{"compound": "HgLi2Te2", "space_group": "I4/mmm, #139", "method": "PBEsol+D3(BJ)", "ΔEf [eV/atom]": -0.4}
{"compound": "SnPo", "space_group": "F-43m, #216", "method": "r2SCAN+rVV10+SOC", "ΔEf [eV/atom]": 0.2}
{"compound": "BaPbSe2", "space_group": "R-3m", "method": "optB88-vdW", "ΔEf [eV/atom]": -1.5}
{"compound": "YCo2Sn", "space_group": "Fm-3m", "method": "r2SCAN+rVV10", "ΔEf [eV/atom]": -0.2}